GGA-PBEsol predicts that Ga<sub>3</sub>BN<sub>3</sub>P [Cm] (fixed Al<sub>3</sub>BN<sub>3</sub>P cell) has a theoretical band-gap energy of 0.00 eV.